Calculations on gaseous BMe3(PH3) (name: trimethyl(phosphine)boron) with G0W0@ωB97X-D3(BJ)//ωB97X-D3(BJ) (remark: not checked against measurements) yield a binding energy of occupied level 9 (counted from the highest, with levels of like energy grouped) of 21.3 eV, a binding energy of occupied level 10 (counted from the highest, with levels of like energy grouped) of 21.8 eV and a binding energy of occupied level 11 (counted from the highest, with levels of like energy grouped) of 22.9 eV. With G0W0@ωB97X-D3(BJ)//ωB97X-D3(BJ), we obtain for gaseous SeH(NCO) (name: hydrido(isocyanato)selenium) (remark: not checked against measurements) a binding energy of occupied level 9 (counted from the highest, with levels of like energy grouped) of 23.7 eV, a binding energy of occupied level 10 (counted from the highest, with levels of like energy grouped) of 29.5 eV and a binding energy of occupied level 11 (counted from the highest, with levels of like energy grouped) of 34.1 eV.